Calculated properties

1. NbMo3CN3 (P3m1): r2SCAN meta-GGA lattice constant a 2.895 Å, lattice constant c 11.45 Å, density 8.688 g/cm³, mean distance to the nearest neighbour 2.164 Å
2. Ti₂FeAuCo₂Al₂ (P4̄m2, #115), -1.5% (001) biaxial strain: DFT (PBEsol) lattice constant a 3.950 Å, lattice constant c 6.582 Å, density 8.414 g/cm³, mean distance to the nearest neighbour 2.517 Å, shortest distance from Al to its first shell of neighbours 2.505 Å, longest distance from Al to its first shell of neighbours 3.010 Å